Q: What does HSE06 (partly with r²SCAN force constants) + T-matrix and Boltzmann transport give for silicon at the boron position in c-BP (+1 charge state, 1 × 10²⁰ defects per cm³, excluding phonon scattering by free carriers) (remark: the same calculation in r2SCAN missed its lab check on dopants that give free carriers)?
A: The mean phonon-defect scattering rate at 1.5 THz (force-constant perturbation only) is 0.010 ns⁻¹, the mean phonon-defect scattering rate at 2 THz (force-constant perturbation only) is 0.033 ns⁻¹, the mean phonon-defect scattering rate at 3 THz (force-constant perturbation only) is 0.18 ns⁻¹, the mean phonon-defect scattering rate at 4 THz (force-constant perturbation only) is 0.68 ns⁻¹, the mean phonon-defect scattering rate at 6 THz (force-constant perturbation only) is 6.9 ns⁻¹ and the mean phonon-defect scattering rate at 8 THz (force-constant perturbation only) is 50 ns⁻¹.

Task: estimate the r²SCAN + T-matrix and Boltzmann transport result for gold at the indium position in ZnInGaO4 (space group R3m) (ordered approximant, net defect charge +2 e, 1×10²⁶ defects/m³, e-ph scattering omitted) (remark: this method missed its lab check on dopants that give free carriers; the defect's scattering is probably a little low; the change in the bonds probably reaches beyond the atoms calculated; the real, disordered material conducts heat much less well).
Answer: mean phonon-defect scattering rate at 0.5 THz (force-constant perturbation only) 0.024 ns⁻¹, mean phonon-defect scattering rate at 1 THz (force-constant perturbation only) 0.33 ns⁻¹, mean phonon-defect scattering rate at 1.5 THz (force-constant perturbation only) 1.8 ns⁻¹, mean phonon-defect scattering rate at 2 THz (force-constant perturbation only) 9.3 ns⁻¹, mean phonon-defect scattering rate at 3 THz (force-constant perturbation only) 48 ns⁻¹ and mean phonon-defect scattering rate at 4 THz (force-constant perturbation only) 86 ns⁻¹

Q: What does r²SCAN + T-matrix and Boltzmann transport give for oxygen at a substitutional site in alpha-Ge (neutral, O relaxed off-center, defect concentration 1 × 10²⁰ cm⁻³) (remark: this method missed its lab check; rough, as an atom is too loosely held to be harmonic; sensitive to a small gap between the defect's levels)?
A: The mean phonon-defect scattering rate at 0.5 THz (force-constant perturbation only) is 0.30 ns⁻¹, the mean phonon-defect scattering rate at 1 THz (force-constant perturbation only) is 44 ns⁻¹, the mean phonon-defect scattering rate at 1.5 THz (force-constant perturbation only) is 110 ns⁻¹, the mean phonon-defect scattering rate at 2 THz (force-constant perturbation only) is 110 ns⁻¹, the mean phonon-defect scattering rate at 3 THz (force-constant perturbation only) is 96 ns⁻¹ and the mean phonon-defect scattering rate at 4 THz (force-constant perturbation only) is 53 ns⁻¹.

Task: estimate the HSE06 (partly with r²SCAN force constants) + T-matrix and Boltzmann transport result for boron at the gallium position in corundum-type Ga2O3 (neutral, B relaxed off-center, defect concentration 1 × 10²⁰ cm⁻³) (remark: the same calculation in r2SCAN missed its lab check; the change in the bonds probably reaches beyond the atoms calculated).
Answer: mean phonon-defect scattering rate at 1.5 THz (force-constant perturbation only) 3.3 ns⁻¹, mean phonon-defect scattering rate at 2 THz (force-constant perturbation only) 13 ns⁻¹, mean phonon-defect scattering rate at 3 THz (force-constant perturbation only) 150 ns⁻¹, mean phonon-defect scattering rate at 4 THz (force-constant perturbation only) 120 ns⁻¹, mean phonon-defect scattering rate at 6 THz (force-constant perturbation only) 120 ns⁻¹ and mean phonon-defect scattering rate at 8 THz (force-constant perturbation only) 150 ns⁻¹